Computed values

GaPSZn (R3m, #160); HSE06+D3; formation energy: -0.71 eV/atom
CaO₆V₂ (C2/m, #12); r²SCAN+U; formation energy: -2.69 eV/atom; vs experimental value: formation enthalpy = -2335.5 kJ/mol, or -2.6895 eV/atom (298 K)
Be₂Si₂YZr (P3̄m1, #164); DFT-r2SCAN; formation energy: -0.74 eV/atom
B₃LaN (I4/mmm, #139); DFT-r2SCAN; formation energy: -0.93 eV/atom
O₂Ti (C2/m, #12); DFT-r2SCAN; formation energy: -3.26 eV/atom; vs experimental value: O2Ti (phase not stated): formation enthalpy = -912 kJ/mol, or -3.15 eV/atom (rhombic form)
C₂N₂Si₃Zn (Pmn2₁, #31); r²SCANh; formation energy: -0.53 eV/atom
La4Pd2ThTe8 (P21); r²SCAN+rVV10; formation energy: -1.57 eV/atom
Be₂N₄Ti₃ (R3̄m, #166); DFT-r2SCAN; formation energy: -1.54 eV/atom
O₂Si (P2/c, #13); r²SCAN+rVV10; formation energy: -3.03 eV/atom; vs experimental value: O2Si (alpha quartz, P3121): formation enthalpy = -910.94 kJ/mol, or -3.1471 eV/atom
O₆Sr₃W (P2₁/c, #14); DFT-HSE06; formation energy: -2.78 eV/atom
GeNa₂O₄Zn (I4̄, #82); DFT-HSE06; formation energy: -1.77 eV/atom
Sb₇Se₁₇Ta₄ (P3, #143); r²SCAN+D4; formation energy: -0.48 eV/atom
Al2BiSb (I-42d); DFT-r2SCAN; formation energy: -0.14 eV/atom
Br₅GdK₂ (Pnma, #62); DFT-r2SCAN; formation energy: -2.10 eV/atom
LiAlSn2S4 (P21); HSE06+D3; formation energy: -0.92 eV/atom
Ca2Zr4C3O3 (P21/m); DFT-r2SCAN; formation energy: -2.06 eV/atom
CsCuHfS3 (Cmcm); r²SCAN+rVV10; formation energy: -1.51 eV/atom
MgPd2Ga (P4/mmm); DFT-r2SCAN; formation energy: -0.68 eV/atom
InOTe₂Ti₂ (P4/mmm, #123); DFT-r2SCAN; formation energy: -1.33 eV/atom
MgN₂Ti (R3̄m, #166); r²SCAN+rVV10; formation energy: -1.63 eV/atom
Ga₃IO₈ (Cmmm, #65); optB86b-vdW; formation energy: -1.33 eV/atom
B₂Li₃N₄Y (P3̄m1, #164); DFT-r2SCAN; formation energy: -1.18 eV/atom
Ca₁₃Cd₄O₁₇ (P4/mmm, #123); DFT-r2SCAN; formation energy: -2.70 eV/atom
YBi11W4Te4O42 (P1); r²SCAN+U; formation energy: -1.71 eV/atom